Computed values

FeCo9Pt2 (P3m1), +3% biaxial strain in the (11-20) plane, other dimensions held
functional: HSE06
remark: doubtful: the cells may be in different spin or electronic states, so their differences needn't come from the stated change
DOS near E_F (about ±0.4 eV): 0.287 states/eV per atom
spin polarization P close to the Fermi level: -18.37 %
maximum atom-resolved spin moment: 3.190 Bohr magnetons

Co2PdSe4 (P-1), C2/m order
functional: HSEsol
DOS near E_F (about ±0.4 eV): 0.303 states/eV per atom

La2Cu2Se5 (P42/m)
functional: LDA
DOS near E_F (about ±0.4 eV): 0.320 states/eV per atom

hexagonal Rh6YGe4 (P-6m2, no. 187)
functional: TPSS
DOS near E_F (about ±0.4 eV): 0.429 states/eV per atom

Fe3Pt2PdNi6 (Pmm2), at 5 GPa
functional: r2SCAN
DOS near E_F (about ±0.4 eV): 0.654 states/eV per atom
spin polarization P close to the Fermi level: -57.20 %
maximum atom-resolved spin moment: 3.307 Bohr magnetons

orthorhombic Sn3Cu7Pd2 (Imm2, no. 44), on the lattice of Ni2Cu7Sn3
functional: HISS
DOS near E_F (about ±0.4 eV): 0.226 states/eV per atom

monoclinic AgCd3Sc8 (C2/m, no. 12), +2.25% shear strain between [010] and [100]
functional: mBEEF
DOS near E_F (about ±0.4 eV): 1.298 states/eV per atom

orthorhombic CuCoBa2N2 (Pmmm, no. 47), on the lattice of Ca2CoCuN2
functional: r2SCAN
DOS near E_F (about ±0.4 eV): 0.426 states/eV per atom